{"compound": "monoclinic Sc-Cu compound Sc5Cu2", "space_group": "C2/c", "system": "point defect Cu_i[0], periodic cell with 28 atoms", "method": "DFT-HSE06", "DOS near EF (about ±0.4 eV) [states/eV per atom]": 0.618}
{"compound": "Heusler TiPd2Sn", "space_group": "Fm-3m", "method": "DFT-r2SCAN", "DOS near EF (about ±0.4 eV) [states/eV per atom]": 0.600}
{"compound": "Sc2SbBi", "space_group": "P63/mmc", "system": "Cd substituting for Sc, 1 in 16", "method": "HSE03", "DOS near EF (about ±0.4 eV) [states/eV per atom]": 0.171}
{"compound": "tetragonal CHf3N2", "space_group": "P4/mmm", "method": "SG4", "DOS near EF (about ±0.4 eV) [states/eV per atom]": 0.248}
{"compound": "orthorhombic copper indium silicide (Cu6InSi)", "space_group": "Pmm2", "method": "DFT-r2SCAN", "DOS near EF (about ±0.4 eV) [states/eV per atom]": 0.278}
{"compound": "AgO3Se", "system": "nanosheet", "method": "TM", "DOS near EF (about ±0.4 eV) [states/eV per atom]": 0.419}
{"compound": "monoclinic Ca-Pd-Cu compound Ca2Pd2Cu", "space_group": "C2/m", "system": "point defect Ni_Pd, 1 in every 12 substituted", "method": "DFT-PBEsol", "remark": "doubtful: it relaxed to a cell whose proportions differ from the given one's by over 8%", "DOS near EF (about ±0.4 eV) [states/eV per atom]": 0.385}
{"compound": "hexagonal scandium zinc nitride (Sc3ZnN2)", "space_group": "P6_3/mmc", "method": "DFT-PBEsol", "DOS near EF (about ±0.4 eV) [states/eV per atom]": 0.514}
{"compound": "tetragonal Ni-Au-Al compound Ni4AuAl3", "space_group": "P4/mmm", "system": "point defect In_Al (site 1 of 3), 1 in every 12 substituted", "method": "DFT-PBEsol", "DOS near EF (about ±0.4 eV) [states/eV per atom]": 0.487}
{"compound": "HfZr2O", "space_group": "C2/c", "method": "DFT-PBEsol", "DOS near EF (about ±0.4 eV) [states/eV per atom]": 0.558, "mixing energy relative to Zr3O and Hf3O in the R-3c structure [meV atom⁻¹]": 2.496}
{"compound": "orthorhombic InSTe", "space_group": "Cmcm", "method": "DFT-r2SCAN", "DOS near EF (about ±0.4 eV) [states/eV per atom]": 0.174}
{"compound": "Mn5Si3-type Zr5Si3", "space_group": "P63/mcm", "system": "Cr substituting for Zr (8-fold site), 1 in 20", "method": "DFT-PBEsol", "DOS near EF (about ±0.4 eV) [states/eV per atom]": 0.566}
{"compound": "cubic Mg-Pt compound MgPt3", "space_group": "Pm-3m", "method": "DFT-r2SCAN", "DOS near EF (about ±0.4 eV) [states/eV per atom]": 0.744, "Voigt–Reuss–Hill shear modulus [GPa]": 88.55, "E_Hill [GPa]": 232.3, "C11 [GPa]": 287.0, "C12 [GPa]": 164.8, "C44 [GPa]": 113.6}
{"compound": "hexagonal P3Sc4Te", "space_group": "P6_3/mmc", "system": "point defect V_P[0] (site 1 of 2), periodic cell with 48 atoms", "method": "DFT-HSE06", "DOS near EF (about ±0.4 eV) [states/eV per atom]": 0.260}
{"compound": "Hf2Ti2CrN4", "space_group": "Cm", "method": "DFT-r2SCAN", "DOS near EF (about ±0.4 eV) [states/eV per atom]": 0.404, "spin polarisation of the electronic states near the Fermi level [%]": -8.35, "maximum atom-resolved spin moment [μB]": 2.098}
{"compound": "tetragonal hafnium telluride (Hf3Te2)", "space_group": "I4/mmm", "system": "point defect Pb_Hf (13-fold site), 1 in every 15 substituted", "method": "rVV10", "DOS near EF (about ±0.4 eV) [states/eV per atom]": 0.587}
{"compound": "B2 TiRu", "space_group": "Pm-3m", "system": "Sc substituting for Ru, 25% Sc", "method": "DFT-PBEsol", "DOS near EF (about ±0.4 eV) [states/eV per atom]": 0.948}
{"compound": "monoclinic Ca-Pt-Ga compound Ca3Pt2Ga9", "space_group": "C2/m", "method": "vdW-DF-C09", "DOS near EF (about ±0.4 eV) [states/eV per atom]": 0.322}
{"compound": "monoclinic zirconium vanadium selenide (ZrVSe4)", "space_group": "P2_1", "method": "DFT-r2SCAN", "DOS near EF (about ±0.4 eV) [states/eV per atom]": 0.285, "spin polarisation of the electronic states near the Fermi level [%]": 62.38, "maximum atom-resolved spin moment [μB]": 1.497}
{"compound": "LiSr3Ru2O9", "space_group": "P-3", "system": "W substituting for Sr (site 1 of 2), 1 in 9", "method": "DFT-r2SCAN", "DOS near EF (about ±0.4 eV) [states/eV per atom]": 0.480}
{"compound": "Sr2Au4InSn3", "space_group": "C222", "system": "Ga substituting for Au (site 2 of 3), 1 in 12", "method": "r²SCAN+SOC", "DOS near EF (about ±0.4 eV) [states/eV per atom]": 0.355}
{"compound": "tetragonal OSe2SnY", "space_group": "P4/nmm", "method": "rVV10", "DOS near EF (about ±0.4 eV) [states/eV per atom]": 0.228}
{"compound": "orthorhombic lanthanum palladium germanide (LaPd2Ge)", "space_group": "Pnma", "system": "point defect Cd_Pd, 1 in every 16 substituted", "method": "DFT-PBEsol", "DOS near EF (about ±0.4 eV) [states/eV per atom]": 0.454}
{"compound": "tetragonal Ti-Nb-Cu compound TiNb2Cu", "space_group": "P4mm", "system": "vanadium-for-Ti substitution, 1 in every 8 substituted", "method": "DFT-PBEsol", "DOS near EF (about ±0.4 eV) [states/eV per atom]": 1.000}